Simulation summary

1. monoclinic Hg3S2Se (C2): PBE+D3 harmonic mean of the directional hole effective masses 1.223 mₑ, modulus of rigidity (Hill average) 13.22 GPa, Hill Young's modulus EH 33.06 GPa, polycrystalline Poisson's ratio ν (Hill average) 0.251, aggregate compressional wave velocity VP 2.187 km/s
2. ZrTiPt2Si4 (Pm), +1.5% biaxial strain in the (010) plane, other dimensions held: DFT-PBE average nearest-neighbor distance ⟨dNN⟩ 2.588 Å, distance from platinum to the closest atom in its first coordination shell 2.534 Å, distance from platinum to the furthest atom in its first coordination sphere 2.807 Å
3. TlYCdN2 (Pmm2): AM05 mean atomic volume 21.6 Å³/atom
4. tetragonal W3MoO12 (P4), -3% biaxial strain parallel to (001): DFT-PBE (remark: doubtful) lattice parameter c 8.303 Å, distance from tungsten to the closest atom in its first coordination shell 1.730 Å, εzz (z normal to the (001) plane) 2.221 %
5. MnCdNF (P-6m2), at 5 GPa: DFT (LDA) maximum spin magnetic moment on a single atom 4.513 μB
6. BaCaF4 (P4/mmm), +2% biaxial strain in the (001) plane: MACE-MPA-0 (machine-learned potential) elastic strain energy 4.882 meV per atom, average of the two in-plane principal stresses (tension taken as positive) 2.203 GPa
7. Rh2O3 (R-3c), +0.5% biaxial strain in the (10-10) plane: DFT-PBEsol lattice parameter c 13.97 Å, density 7.920 g/cc, average nearest-neighbor distance ⟨dNN⟩ 2.034 Å, distance from oxygen to the closest atom in its first coordination shell 2.034 Å, distance from oxygen to the furthest atom in its first coordination sphere 2.075 Å, εzz (z normal to the (10-10) plane) -0.549 % [lab value: unstrained Rh2O3 (D5_1 type (corundum), R-3c): a = 5.11, c = 13.83 Å; unstrained Rh2O3 (corundum type, R-3c): density = 8.09 g/cm³]
8. hexagonal MoReS4 (P-6m2): rev-vdW-DF2 magnetic moment 0.06 μB per atom
9. MnSi (Pm-3m): DFT (LDA) ΔEf -0.48 eV atom⁻¹ [lab value: MnSi (P213): formation enthalpy = -14.48 kcal/mol (298 K)]
10. tetragonal YTaAg3Ga3 (P-4m2): MS2 (remark: doubtful) electronic DOS in a window of about ±0.2 eV centered on the Fermi energy 0.470 states/eV per atom
11. rhombohedral InGaAl2S6 (R3): MACE-MPA-0+D3(BJ) (machine-learned potential) C44 27.17 GPa, polycrystalline Poisson's ratio ν (Hill average) 0.341, aggregate compressional wave velocity VP 6.053 km/s, isotropic aggregate VS 2.972 km/s, θD from elastic constants 375.7 K
12. hexagonal Mo4AlC3 (P63/mmc), uniaxially strained by +3% along [11-20]: DFT-PBEsol electronic DOS in a window of about ±0.4 eV centered on the Fermi energy 0.629 states/eV per atom, elastic strain energy 7.546 meV per atom, uniaxial stress (tension positive) 6.707 GPa